Computed values

Within r²SCAN, VW2ReO12 in P-1 is found to have a crystal density of 6.44 g/cm^3, a decomposition energy (negative if stable) of 14 meV/atom and a cohesive energy of 6.04 eV per atom.
RbNaCaLu4O8 in No. 13 was studied in r²SCAN, where its crystal density equals 6.85 g/cm^3, its decomposition energy (negative if stable) equals 26 meV/atom and its cohesive energy equals 6.22 eV per atom.
WRe2N3 in No. 123 was studied in r²SCAN, where its crystal density equals 14.88 g/cm^3, its decomposition energy (negative if stable) equals 68 meV/atom, its cohesive energy equals 6.45 eV per atom and its total density of states (TDOS) at E_F equals 0.32 per eV per atom.
Within r²SCAN, Co16Al14SiB in No. 38 is found to have a crystal density of 6.38 g/cm^3, a decomposition energy (negative if stable) of 50 meV/atom, a cohesive energy of 4.75 eV per atom and a total density of states (TDOS) at E_F of 0.26 per eV per atom.
Na2Si6O13 in P21/c was studied in r²SCAN, where its crystal density equals 2.36 g/cm^3, its decomposition energy (negative if stable) equals 8 meV/atom and its cohesive energy equals 6.08 eV per atom.
Within r²SCAN, LuSc2N in No. 194 is found to have a crystal density of 6.12 g/cm^3, a decomposition energy (negative if stable) of 78 meV/atom, a cohesive energy of 5.31 eV per atom and a total density of states (TDOS) at E_F of 0.53 per eV per atom.
In experiments on Al2O3 (corundum, R-3c), the density is 3.98 g/cm³. In experiments on Al2O3 (phase not stated), the cohesive energy is 3076 kJ/mol (298 K, enthalpy of atomisation at 298.15 K). aluminum oxide (Al2O3) in No. 15 was studied in r²SCAN, where its crystal density equals 3.68 g/cm^3, its decomposition energy (negative if stable) equals 44 meV/atom and its cohesive energy equals 6.41 eV per atom.
Within r²SCAN, NiIr3Pt3Ag3 in R-3m is found to have a crystal density of 16.98 g/cm^3, a decomposition energy (negative if stable) of 224 meV/atom, a cohesive energy of 5.00 eV per atom and a total density of states (TDOS) at E_F of 0.83 per eV per atom.
Within r2SCAN+U+rVV10, Mo9O23F8 in No. 1 is found to have a crystal density of 3.98 g/cm^3 and a decomposition energy (negative if stable) of 60 meV/atom.
CaTi4SiN3 in No. 129 was studied in r²SCAN, where its crystal density equals 4.10 g/cm^3, its decomposition energy (negative if stable) equals 44 meV/atom, its cohesive energy equals 5.92 eV per atom and its total density of states (TDOS) at E_F equals 0.52 per eV per atom.
Within r²SCAN, PmBO3 in No. 62 is found to have a crystal density of 5.90 g/cm^3 and a decomposition energy (negative if stable) of -75 meV/atom.
Within r²SCAN, MgBe2(PO4)2 in No. 146 is found to have a crystal density of 2.76 g/cm^3, a decomposition energy (negative if stable) of 40 meV/atom and a cohesive energy of 5.70 eV per atom.